Computed values

Task: estimate the r2SCAN meta-GGA result for geikielite (MgTiO3) (R-3).
Answer: shear modulus 95 GPa and Young's modulus 242 GPa

Task: estimate the r2SCAN meta-GGA result for orthorhombic Sr2W2N5 (Ima2).
Answer: magnetization M 0.00 μB/atom

Q: What does r2SCAN meta-GGA give for cubic Na6MgCl8 (Fm-3m)?
A: The Debye velocity v_D is 2.94 km s⁻¹, the maximum speed of sound in any direction is 4.80 km s⁻¹, the minimum acoustic velocity v_min over all propagation directions is 2.46 km s⁻¹, the Z_ac (polycrystalline) is 9.7 MRayl and the Cahill minimum thermal conductivity κ_min at 300 K is 0.63 W/mK.

Task: estimate the r2SCAN meta-GGA result for cubic AlCr4Se8 (F-43m).
Answer: ΔH_f -0.84 eV/atom

Task: estimate the r2SCAN meta-GGA result for monoclinic gadolinium molybdate.
Answer: bulk modulus B 76 GPa

Task: estimate the r2SCAN meta-GGA result for orthorhombic Zn3WN4 (Pmn21).
Answer: highest principal lattice thermal conductivity (LTC) at 300 K from an r2SCAN phonon BTE calculation 41.21 W/mK

Task: estimate the r2SCAN meta-GGA result for the (10-17) surface of ScFeCo2 (R-3m).
Answer: surface energy σ 2.32 J m⁻²

Q: What does HSE06+D3 give for monoclinic Ge2SiSb3 (C2/m) (temperature: 300)?
A: The HSE06 BTE lattice thermal conductivity κ_L in the best-conducting direction at 300 K is 12.49 W/mK, the average isotopically pure lattice thermal conductivity at 300 K (BTE, HSE06) is 7.76 W/mK, the HSE06-BTE ratio of four-phonon to total scattering for heat-conducting modes at T = 300 K is 7.0 %, the κ-weighted median phonon MFP (HSE06, BTE, 300 K) is 60.3 nm, the lattice thermal conductivity along the a axis at 300 K from the Boltzmann transport equation with HSE06 is 4.50 W/mK and the HSE06 phonon thermal conductivity in the b direction at 300 K from Boltzmann transport theory is 12.49 W/mK.